Computed values

Formula, Symmetry, Theory, Electron effective mass [electron masses]
Zn3HgS2Se2, R3m, r2SCAN, 0.12
Na2CdPbS2Se2, Fmm2, HSE06, 0.25